Computed values

amorphous Si76B24 oxynitride with 76% N; r2SCAN (remark: a learned potential made the glass); static dielectric constant: 7.44
amorphous P5S60Se35; r²SCAN with HSE06's shift (remark: a learned potential made the glass); refractive index at 1550 nm: 2.268
amorphous Al40.5Y26Si18.5Sc15 oxide; r2SCAN (remark: a learned potential made the glass); formation energy: -3.35 eV/atom
non-crystalline Si0.8Al0.2O1.9; a learned potential; density: 2.248 g/cm³; number density: 67.38 atoms/nm³; mean coordination of the cations: 4.016
non-crystalline Ti0.55La0.45O1.775; r²SCAN+rVV10 (remark: a learned potential made the glass); density: 5.186 g/cm³; Young's modulus: 99.3 GPa; mean coordination of the cations: 6.40; mean bond length: 2.236 Å; formation energy: -3.58 eV/atom
non-crystalline Si0.77Al0.18B0.05OxNy (N/(N+O) = 0.21); r²SCAN with HSE06's shift (remark: a learned potential made the glass); calculated Tauc gap: 5.42 eV; refractive index at 633 nm: 1.608
non-crystalline Zn0.5Si0.3Ge0.1W0.1O1.6; r2SCAN (remark: a learned potential made the glass); static dielectric constant: 9.01
a-Zr0.5Ti0.35La0.15Ox; r²SCAN+rVV10 (remark: a learned potential made the glass); density: 5.133 g/cm³; Young's modulus: 121 GPa; mean coordination of the cations: 6.37; mean bond length: 2.144 Å; formation energy: -3.58 eV/atom